{"formula": "In3SbSe3", "sg": "P3m1", "case": "(01-15) surface", "xc": "r2SCAN+rVV10", "remark": "may be polar", "surface energy γ [J m⁻²]": 0.68}
{"formula": "L12 GdAl3 (2 1 1)", "xc": "DFT (r2SCAN)", "surface energy γ [J m⁻²]": 1.12}
{"formula": "cubic Mn2CrAl (1 0 0)", "sg": "Fm-3m", "xc": "DFT (r2SCAN)", "surface energy γ [J m⁻²]": 1.75}
{"formula": "B2 ZrOs (2 1 1)", "xc": "DFT (r2SCAN)", "surface energy γ [J m⁻²]": 2.72}